Computed values

r2SCAN gives the B2 cobalt aluminide (2 1 0) surface (Pm-3m) a WF of 4.33 eV.

r2SCAN gives the CaPt4Si2 (2 1 1) surface (P4_2/mnm) a WF of 4.37 eV.

r2SCAN gives the β-diniobium nitride (11-21) surface (P-31m) a WF of 4.08 eV.

r2SCAN gives the ThPd3 (2 1 1) surface (Pm-3m) a WF of 3.80 eV.

r2SCAN+rVV10 gives the BaPtAs2 (1 3 1) surface (Cmcm) a WF of 3.65 eV.

r2SCAN gives the (211) surface of B2 MnZn (Pm-3m) a WF of 4.33 eV.

r2SCAN predicts that the (001) surface of MgPd3P2 (C2/m) has a WF of 4.82 eV.

r2SCAN gives the V2GeN (10-10) surface (P6_3/mmc) a WF of 3.69 eV.

r2SCAN predicts that the CuPdS2 (0 1 0) surface (Pmna) has a WF of 5.82 eV.

r2SCAN gives the Hf6InN (10-11) surface (R-3) a WF of 3.77 eV.

r2SCAN predicts that the Fe2Pt (1 1 8) surface (I4_1/amd) has a WF of 4.75 eV.

r2SCAN gives the PtIn2 (1 1 0) surface (Fm-3m) a WF of 4.42 eV.